Calculated properties

a mean-field microkinetic model on r2SCAN+rVV10//rev-vdW-DF2 (worse than guessing on published processes) run on thermal ALD growth of TaSi₂ on silicon-terminated TaSi₂(101̄2) from cyclopentadienyltantalum tetracarbonyl followed by SiH₂I₂, doses: 10 Pa for 2 s then 100 Pa for 10 s, with 5 s purges (remark: this model missed its lab check; the model has no sink for the precursor's carbon, so any that stays limits growth; saturation is unsure, as dense layers rebuild the surface; no growth of TaSi2, with solid SiC favoured; that may be false, as this functional puts deposition too far uphill) finished: net growth per cycle (GPC) of Si at 400 °C = 0.00 atoms/nm², net growth per cycle (GPC) of Ta at 400 °C = 0.00 atoms/nm²
a mean-field microkinetic model on optB88-vdW//rev-vdW-DF2 (worse than guessing on published processes) run on thermally driven atomic layer deposition of TiSi₂ on TiSi₂(111) (C54 phase, Si termination) with the Ti(CH₃)Cl₃ half-cycle followed by the SiH₃CH₃ half-cycle, doses: 10 Pa for 2 s then 100 Pa for 10 s, with 5 s purges (remark: this model missed its lab check; the model has no sink for the precursor's carbon, so any that stays limits growth; saturation is unsure, as dense layers rebuild the surface; no growth of TiSi2, with solid C favoured; that may be false, as this functional puts deposition too far uphill; not yet steady) finished: net growth per cycle (GPC) of Si at 300 °C = 0.00 atoms/nm², net growth per cycle (GPC) of Ti at 300 °C = 0.00 atoms/nm²
a mean-field microkinetic model on RPBE//rev-vdW-DF2 (worse than guessing on published processes) run on WOF₄/SiH₃N(CH₃)₂ thermal ALD of WSi₂ (WOF₄ dosed first) on Si-terminated t-WSi₂(112) (t = tetragonal), doses: 10 Pa for 2 s then 100 Pa for 10 s, with 5 s purges (remark: this model missed its lab check; some by-products' volatility is assumed; saturation is unsure, as dense layers rebuild the surface; no growth of WSi2; that may be false, as this functional puts deposition too far uphill) finished: net growth per cycle (GPC) of Si at 100 °C = 0.00 atoms/nm², net growth per cycle (GPC) of W at 100 °C = 0.00 atoms/nm², net growth per cycle (GPC) of Si at 200 °C = 0.00 atoms/nm², net growth per cycle (GPC) of W at 200 °C = 0.00 atoms/nm², net growth per cycle (GPC) of Si at 300 °C = 0.00 atoms/nm², net growth per cycle (GPC) of W at 300 °C = 0.00 atoms/nm²